Computed values

According to PBEsol, the band of the scissor of SiH2 bonded to two Si (one mode per cell) at the reacting site before the step H* + H* → H2(g) (with both atoms from the first of two neighbouring top atoms that aren't dimerised (SiH-H and GeH-H); each site atom also has an outer H) on H-covered Si(001)-2×1 (2.4 nm² cell) has a harmonic frequency of 852 cm⁻¹.
According to r2SCAN, N on O's site in α-quartz SiO2 (space group P3221) (charge +1, C1 symmetry, local vibrational mode: the only one, an asymmetric Si-N-Si stretch, in a phonon gap) (remark: its lab check passed, but had no case like this; may lie within the host's longitudinal optical band) has a harmonic vibrational frequency of 898 cm⁻¹.